DFT results

According to r²SCAN with HSE06 band edges, a Nb-for-Ti substitution (Nb(Ti)) in tetragonal Mg2O4Ti [P4_122] (optimal growth conditions for forming the defect) has a formation energy with Fermi level at valence band top (charge +1) of -3.69 eV and a formation energy with Fermi level at valence band top (charge 0) of 0.73 eV.
According to r²SCAN with HSE06 band edges, a F-for-O substitution (F(O)) in monoclinic Li3NbO4 [P2/c] (4g (0.26, 0.14, 0.02)) has a transition level below conduction band (+1/0) of 1.27 eV.
At the r²SCAN with HSE06 band edges level, As on P's site in MnP4 [Cc] (site 4a at 0.2 0.25 0.44, in the growth that favours it most) shows a formation energy with Fermi level at valence band top (charge 0) of 0.27 eV.
At the r²SCAN with HSE06 band edges level, Cl on O's site in ilmenite-type ZnSnO3 [R-3] (in the growth that favours it most) (remark: further charges may be stable) shows a formation energy with Fermi level at valence band top (charge +1) of -1.21 eV.
At the r²SCAN+SOC level, trigonal Co2Ge2ScY [P-3m1] shows a magnetic anisotropy constant of -0.12 MJ/m³ and a magnetic anisotropy energy of -0.037 meV per magnetic atom.
At the r²SCAN with HSE06 band edges level, a Cl-for-O substitution (Cl(O)) in monoclinic N2O3Ti3 [Cm] (lattice site 2a (0.91 0 0.56), host decomposition products as atomic reservoirs) (remark: further charges may be stable) shows a formation energy with Fermi level in mid gap of 1.00 eV.
At the DFT (r2SCAN) level, MnGe2 [C2/m] shows a Neel temperature of 578 K, a mean field temperature of 719 K, a Curie Weiss temperature of -292 K and a magnon bandwidth of 281 meV.
According to r²SCAN+rVV10 and r²SCAN, trigonal BaSr2Te3 [P-3m1] has a hole polaron mass of 0.84 m_e.
According to hybrid DFT (HSE06), an As monovacancy (V(As)) in cubic AsB has a transition level above valence band (0/-1) of 0.64 eV, a transition level below conduction band (0/-1) of 1.19 eV, a transition level above valence band (-1/-2) of 1.07 eV, a transition level below conduction band (-1/-2) of 0.76 eV, a transition level above valence band (-2/-3) of 1.76 eV and a transition level below conduction band (-2/-3) of 0.07 eV.
At the r²SCAN+rVV10 level, I-42d SiO2 (101) on P6_3/mmc BN (0001) shows a work of separation of 0.17 J/m², a shortest distance across of 2.68 Å and an interface dipole of -0.05 eV.
At the DFT (r2SCAN) level, tetragonal Ir4La2MgSn3 [P-4m2] shows a universal anisotropy index of 0.33.
At the HSE06+SOC level, triclinic LaN3O3SrTa2 [P1] shows a undoped Seebeck coefficient with scattering by density of states (900 K) of -930 μV/K.
At the DFT (r2SCAN) level, tetragonal AlAu4Ti3 [I4/mmm] shows a field gradient Vzz (Au) of 3.54 ×10²¹ V/m², a field gradient's asymmetry (Au) of 0.58, a quadrupole coupling size (Au) of 46.9 MHz and a highest NQR line (Au) of 24.7 MHz.
According to DFT (r2SCAN), Ba7PtAu4 [Cm] has a field gradient Vzz (Pt) of -2.60 ×10²¹ V/m² and a field gradient's asymmetry (Pt) of 0.53.
According to r²SCAN+rVV10, Fd-3m C (110) on P-4m2 InGaSb2 (100) [zincblende (110)] has a work of separation of 2.11 J/m² and an interface dipole of 1.81 eV.
At the r²SCAN+rVV10 level, monoclinic AlCdCuTe3 [Cm] shows a rms displacement along one axis at 0 K (Cu) of 0.053 Å, a rms displacement along one axis at 0 K (Cd) of 0.047 Å, a rms displacement along one axis at 0 K (Al) of 0.055 Å and a rms displacement along one axis at 0 K (Te) of 0.040 Å.